First-principles data

A Ga atom (bonded to 4 O; 2.99 Å from the defect) at an O vacancy holding one H (charge -1; as H on metal; the missing O was bonded to 2 Ga and 1 Zn; nearest metals Ga at 1.6 Å, Zn at 1.7 Å, Ga at 2.1 Å, Ga at 3.1 Å and Zn at 3.5 Å) in amorphous InGaZnO4 (cooled at 3 K/ps) was studied in r2SCAN (remark: such values missed their lab check; a learned potential made the glass; it may ionize in a larger cell; metals trap two of the electrons, and in HSE06 such forms are almost never as stable as charge +1), where its quadrupole interaction constant C_Q of the ⁷¹Ga nucleus equals -14.4 MHz and its EFG asymmetry parameter η equals 0.81.